Calculated properties

monoclinic Ba2Zn3Al2 (space group C2/m, monoclinic) by DFT (r2SCAN) => electron occupation of the 5p subshell per barium atom 6.0, mean energy of the filled barium 5p states measured from the Fermi level -13.78 eV, electron occupation of the 3d subshell per zinc atom 10, mean energy of the filled zinc 3d states measured from the Fermi level -7.32 eV, electron occupation of the 3p subshell per aluminum atom 3.0, mean energy of the filled aluminum 3p states measured from the Fermi level -2.09 eV
hexagonal SrMn2Pt3 (space group P6/mmm, hexagonal) by DFT (r2SCAN) => electron occupation of the 3d subshell per manganese atom 5.5, mean energy of the filled manganese 3d states measured from the Fermi level -3.15 eV, electron occupation of the 5d subshell per platinum atom 9.2, mean energy of the filled platinum 5d states measured from the Fermi level -3.31 eV
monoclinic CuNiTe4 (space group C2/m, monoclinic) by DFT (r2SCAN) => electron occupation of the 5p subshell per tellurium atom 4.2, mean energy of the filled tellurium 5p states measured from the Fermi level -3.45 eV
orthorhombic Ca2Au3Sn (space group Pmm2, orthorhombic) by DFT (r2SCAN) => electron occupation of the 5d subshell per gold atom 9.8, mean energy of the filled gold 5d states measured from the Fermi level -4.55 eV, electron occupation of the 5s subshell per tin atom 1.7, mean energy of the filled tin 5s states measured from the Fermi level -7.46 eV, electron occupation of the 5p subshell per tin atom 3.4, mean energy of the filled tin 5p states measured from the Fermi level -2.62 eV
monoclinic LiNb3O8 (space group Cm, monoclinic) by DFT (r2SCAN) => electron occupation of the 4d subshell per niobium atom 2.5, occupied Nb 4d band centre relative to the VBM -3.86 eV, electron occupation of the 2p subshell per oxygen atom 4.8, occupied O 2p band centre relative to the VBM -2.55 eV
rhombohedral MnFe3Co8Ga4 (space group R-3m, rhombohedral) by DFT (r2SCAN) => electron occupation of the 3d subshell per manganese atom 5.7, mean energy of the filled manganese 3d states measured from the Fermi level -2.20 eV, electron occupation of the 3d subshell per iron atom 6.6, mean energy of the filled iron 3d states measured from the Fermi level -3.08 eV, electron occupation of the 3d subshell per cobalt atom 7.9, mean energy of the filled cobalt 3d states measured from the Fermi level -1.91 eV
tetragonal Zr4Zn (space group I4/m, tetragonal) by DFT (r2SCAN) => electron occupation of the 4d subshell per zirconium atom 3.2, mean energy of the filled zirconium 4d states measured from the Fermi level -1.44 eV, electron occupation of the 3d subshell per zinc atom 9.9, mean energy of the filled zinc 3d states measured from the Fermi level -6.96 eV
Ra3Mn2RuO9 (space group R3m) by r²SCAN+U => electron occupation of the 3d subshell per manganese atom 4.8, occupied Mn 3d band centre relative to the VBM -5.20 eV, electron occupation of the 4d subshell per ruthenium atom 5.9, occupied Ru 4d band centre relative to the VBM -4.02 eV, electron occupation of the 2p subshell per oxygen atom 5.1, occupied O 2p band centre relative to the VBM -3.89 eV
orthorhombic Mg2Pd2In (space group Fdd2, orthorhombic) by DFT (r2SCAN) => electron occupation of the 4d subshell per palladium atom 9.5, mean energy of the filled palladium 4d states measured from the Fermi level -3.00 eV, electron occupation of the 5s subshell per indium atom 1.4, mean energy of the filled indium 5s states measured from the Fermi level -5.91 eV, electron occupation of the 5p subshell per indium atom 2.9, mean energy of the filled indium 5p states measured from the Fermi level -2.87 eV
tetragonal Cs2Rb2OI2 (space group I4/mmm, tetragonal) by r²SCAN+rVV10 => electron occupation of the 5p subshell per iodine atom 5.7, occupied I 5p band centre relative to the VBM -3.36 eV
Ba2SmCu3O7 (space group Pmmm) by DFT (r2SCAN) => electron occupation of the 2p subshell per oxygen atom 5.1, mean energy of the filled oxygen 2p states measured from the Fermi level -2.62 eV
tetragonal Cs3OsF7 (space group P4/mbm, tetragonal) by DFT (r2SCAN) => electron occupation of the 5p subshell per cesium atom 5.9, occupied Cs 5p band centre relative to the VBM -7.96 eV, electron occupation of the 5d subshell per osmium atom 5.4, occupied Os 5d band centre relative to the VBM -4.05 eV, electron occupation of the 2p subshell per fluorine atom 5.6, occupied F 2p band centre relative to the VBM -5.22 eV
orthorhombic SrLuCuSe3 (space group Cmcm, orthorhombic) by DFT (r2SCAN) => electron occupation of the 5d subshell per lutetium atom 2.0, electron occupation of the 4f subshell per lutetium atom 14, occupied Lu 4f band centre relative to the VBM -4.99 eV, electron occupation of the 3d subshell per copper atom 9.8, occupied Cu 3d band centre relative to the VBM -1.97 eV, electron occupation of the 4p subshell per selenium atom 5.0
monoclinic CdAsCl (space group P21/m, monoclinic) by r²SCAN+rVV10 => electron occupation of the 4d subshell per cadmium atom 10, occupied Cd 4d band centre relative to the VBM -8.96 eV, electron occupation of the 4s subshell per arsenic atom 1.8, occupied As 4s band centre relative to the VBM -11.06 eV, electron occupation of the 4p subshell per arsenic atom 3.6, occupied As 4p band centre relative to the VBM -3.24 eV
tetragonal ScGeO (space group P4/nmm, tetragonal) by DFT (r2SCAN) => electron occupation of the 3d subshell per scandium atom 1.4, mean energy of the filled scandium 3d states measured from the Fermi level -4.49 eV, electron occupation of the 4s subshell per germanium atom 1.4, mean energy of the filled germanium 4s states measured from the Fermi level -8.33 eV, electron occupation of the 4p subshell per germanium atom 2.8, mean energy of the filled germanium 4p states measured from the Fermi level -3.14 eV
monoclinic Bi2MgRuO6 (space group P21/c, monoclinic) by DFT (r2SCAN) => electron occupation of the 2p subshell per oxygen atom 5.0, occupied O 2p band centre relative to the VBM -3.91 eV